First-principles data

Ta3O8 (Pmma)
functional: r²SCANh
remark: the magnetic order is undecided
net moment: 0.09 μB/atom